Computed values

r2SCAN+rVV10 gives RuAl(110) + 16.0 O/nm² (adsorbed on the bare surface) (1.00 nm² cell) (remark: a rebuilt layer, which a real surface needn't reach; r2SCAN+rVV10's magnetism here may be an artefact) a mean Bader charge before the modification (surface Ru bonded to 2 O of the added atoms) of -1.83 e, a mean Bader charge after the modification (surface Ru bonded to 2 O of the added atoms) of -0.27 e, a mean length of the intact back bonds to Al before the modification (surface Ru bonded to 2 O of the added atoms) of 2.578 Å and a mean length of the intact back bonds to Al after the modification (surface Ru bonded to 2 O of the added atoms) of 2.798 Å. r2SCAN+rVV10 predicts that MgO(100) (initially clean) + 0.7 HBr(ads) per nm² (1.41 nm² cell) has a mean Bader charge before the modification (surface O bonded to 1 H of the added atoms) of -1.74 e, a mean Bader charge after the modification (surface O bonded to 1 H of the added atoms) of -1.57 e, a mean length of the intact back bonds to Mg before the modification (surface O bonded to 1 H of the added atoms) of 2.103 Å and a mean length of the intact back bonds to Mg after the modification (surface O bonded to 1 H of the added atoms) of 2.213 Å. r2SCAN+rVV10 predicts that Si(100)-p(2×2) + 10.2 Br/nm², adsorbed on the bare buckled-dimer surface (1.18 nm² cell) (remark: a rebuilt layer, which a real surface needn't reach) has a mean Bader charge before the modification (surface Si bonded to 1 Br of the added atoms) of -0.05 e, a mean Bader charge after the modification (surface Si bonded to 1 Br of the added atoms) of 0.58 e, a mean length of the intact back bonds to Si before the modification (surface Si bonded to 1 Br of the added atoms) of 2.358 Å and a mean length of the intact back bonds to Si after the modification (surface Si bonded to 1 Br of the added atoms) of 2.370 Å. r2SCAN+rVV10 gives anatase TiO<sub>2</sub> (001), hydroxylated with 4.7 terminal OH per nm², at a HF coverage of 4.7 per nm² (1.28 nm² cell) (remark: a rebuilt layer, which a real surface needn't reach) a mean Bader charge before the modification (surface Ti bonded to 1 F of the added atoms) of 2.31 e, a mean Bader charge after the modification (surface Ti bonded to 1 F of the added atoms) of 2.37 e, a mean length of the intact back bonds to O before the modification (surface Ti bonded to 1 F of the added atoms) of 1.918 Å and a mean length of the intact back bonds to O after the modification (surface Ti bonded to 1 F of the added atoms) of 1.916 Å. r2SCAN+rVV10 predicts that initially bare AlN(10-10), after replacing 1.1 N per nm² by 3 F each (0.93 nm² cell) has a mean Bader charge before the modification (surface Al bonded to 1 F of the added atoms) of 2.47 e, a mean Bader charge after the modification (surface Al bonded to 1 F of the added atoms) of 2.53 e, a mean length of the intact back bonds to N before the modification (surface Al bonded to 1 F of the added atoms) of 1.861 Å and a mean length of the intact back bonds to N after the modification (surface Al bonded to 1 F of the added atoms) of 1.879 Å. r2SCAN+rVV10 gives hydroxylated rutile SnO2(110), with 4.7 terminal OH and 4.7 bridging OH per nm², after replacing 2.3 OH per nm² by F (1.29 nm² cell) (remark: sensitive to the slab's thickness) a mean Bader charge before the modification (surface Sn bonded to 1 F of the added atoms) of 2.60 e, a mean Bader charge after the modification (surface Sn bonded to 1 F of the added atoms) of 2.65 e, a mean length of the intact back bonds to O before the modification (surface Sn bonded to 1 F of the added atoms) of 2.078 Å and a mean length of the intact back bonds to O after the modification (surface Sn bonded to 1 F of the added atoms) of 2.073 Å. r2SCAN+rVV10 gives the reconstructed clean β-Ga<sub>2</sub>O<sub>3</sub>(010) surface after replacement of 0.7 O atoms per nm² with 2 F each (1.37 nm² cell) (remark: a rebuilt layer, which a real surface needn't reach) a mean Bader charge before the modification (surface Ga bonded to 1 F of the added atoms) of 1.94 e, a mean Bader charge after the modification (surface Ga bonded to 1 F of the added atoms) of 1.99 e, a mean length of the intact back bonds to O before the modification (surface Ga bonded to 1 F of the added atoms) of 1.948 Å and a mean length of the intact back bonds to O after the modification (surface Ga bonded to 1 F of the added atoms) of 1.916 Å. r2SCAN+rVV10 predicts that Cl-covered Ag(100) at a coverage of 0.8 Cl atoms/nm², starting from the clean surface (1.33 nm² cell) has a mean Bader charge before the modification (surface Ag bonded to 1 Cl of the added atoms) of -0.02 e, a mean Bader charge after the modification (surface Ag bonded to 1 Cl of the added atoms) of 0.11 e, a mean length of the intact back bonds to Ag before the modification (surface Ag bonded to 1 Cl of the added atoms) of 2.870 Å and a mean length of the intact back bonds to Ag after the modification (surface Ag bonded to 1 Cl of the added atoms) of 2.893 Å. r2SCAN+rVV10 gives 4H-SiC(0001), with one H on each top Si atom, after adsorbing 12.2 H per nm² (0.98 nm² cell) (remark: a rebuilt layer, which a real surface needn't reach; on the hexagonally stacked one of this polytype's two terraces) a mean Bader charge before the modification (lifted surface Si bonded to 1 H of the added atoms) of 2.87 e, a mean Bader charge after the modification (lifted surface Si bonded to 1 H of the added atoms) of 2.27 e, a mean length of the intact back bonds to C before the modification (lifted surface Si bonded to 1 H of the added atoms) of 1.879 Å and a mean length of the intact back bonds to C after the modification (lifted surface Si bonded to 1 H of the added atoms) of 1.880 Å. r2SCAN+rVV10 gives a rearranged hexagonal La<sub>2</sub>O<sub>3</sub>(0001) surface, hydroxylated with OH groups, with 7.5 F/nm² substituted one-for-one for OH (1.20 nm² cell) a mean Bader charge before the modification (surface La bonded to 2 F of the added atoms) of 2.15 e, a mean Bader charge after the modification (surface La bonded to 2 F of the added atoms) of 2.18 e, a mean length of the intact back bonds to O before the modification (surface La bonded to 2 F of the added atoms) of 2.486 Å and a mean length of the intact back bonds to O after the modification (surface La bonded to 2 F of the added atoms) of 2.481 Å. r2SCAN+rVV10 predicts that NiAl(110) + 8.7 O/nm² (adsorbed on the bare surface) (0.92 nm² cell) (remark: a rebuilt layer, which a real surface needn't reach; r2SCAN+rVV10's magnetism here may be an artefact) has a mean Bader charge before the modification (surface Ni bonded to 1 O of the added atoms) of -1.81 e, a mean Bader charge after the modification (surface Ni bonded to 1 O of the added atoms) of -0.61 e, a mean length of the intact back bonds to Al before the modification (surface Ni bonded to 1 O of the added atoms) of 2.451 Å and a mean length of the intact back bonds to Al after the modification (surface Ni bonded to 1 O of the added atoms) of 2.535 Å. r2SCAN+rVV10 gives a rearranged configuration of a-SiO<sub>2</sub> with free surface OH after HF adsorption at 5.5 molecules/nm² (1.45 nm² cell) (remark: a rebuilt layer, which a real surface needn't reach; one patch of a glass that a learned potential made) a mean Bader charge before the modification (surface O bonded to 1 H of the added atoms) of -1.66 e, a mean Bader charge after the modification (surface O bonded to 1 H of the added atoms) of -1.49 e, a mean length of the intact back bonds to Si before the modification (surface O bonded to 1 H of the added atoms) of 1.656 Å and a mean length of the intact back bonds to Si after the modification (surface O bonded to 1 H of the added atoms) of 1.617 Å. r2SCAN+rVV10 predicts that hydroxylated bixbyite In2O3(111), with 3.4 bridging OH per nm², after adsorbing 2.3 HCl per nm² (1.78 nm² cell) (remark: a rebuilt layer, which a real surface needn't reach) has a mean Bader charge before the modification (surface O bonded to 1 H of the added atoms) of -1.26 e, a mean Bader charge after the modification (surface O bonded to 1 H of the added atoms) of -1.25 e, a mean length of the intact back bonds to In before the modification (surface O bonded to 1 H of the added atoms) of 2.171 Å and a mean length of the intact back bonds to In after the modification (surface O bonded to 1 H of the added atoms) of 2.285 Å. r2SCAN+rVV10 gives GaN(0001), with OH on three in four of the top Ga atoms and H2O on the rest, after replacing 5.7 OH per nm² by Br (1.05 nm² cell) (remark: a rebuilt layer, which a real surface needn't reach; the polar slab has an unscreened field; the starting surface has a lower form) a mean Bader charge before the modification (surface Ga bonded to 1 Br of the added atoms) of 1.74 e, a mean Bader charge after the modification (surface Ga bonded to 1 Br of the added atoms) of 1.61 e, a mean length of the intact back bonds to N before the modification (surface Ga bonded to 1 Br of the added atoms) of 1.937 Å and a mean length of the intact back bonds to N after the modification (surface Ga bonded to 1 Br of the added atoms) of 1.944 Å. r2SCAN+rVV10 predicts that an initially bare amorphous HfO<sub>2</sub> slab with 0.8 O/nm² removed and 2 Br added in place of each (1.20 nm² cell) (remark: one patch of a glass that a learned potential made) has a mean Bader charge before the modification (surface Hf bonded to 1 Br of the added atoms) of 2.68 e, a mean Bader charge after the modification (surface Hf bonded to 1 Br of the added atoms) of 2.66 e, a mean length of the intact back bonds to O before the modification (surface Hf bonded to 1 Br of the added atoms) of 2.149 Å and a mean length of the intact back bonds to O after the modification (surface Hf bonded to 1 Br of the added atoms) of 2.116 Å. r2SCAN+rVV10 predicts that the reconstructed clean β-Si<sub>3</sub>N<sub>4</sub>(0001) surface after replacement of 1.3 N atoms per nm² with 3 F each (1.50 nm² cell) (remark: a rebuilt layer, which a real surface needn't reach) has a mean Bader charge before the modification (surface Si bonded to 1 F of the added atoms) of 3.08 e, a mean Bader charge after the modification (surface Si bonded to 1 F of the added atoms) of 3.25 e, a mean length of the intact back bonds to N before the modification (surface Si bonded to 1 F of the added atoms) of 1.769 Å and a mean length of the intact back bonds to N after the modification (surface Si bonded to 1 F of the added atoms) of 1.726 Å.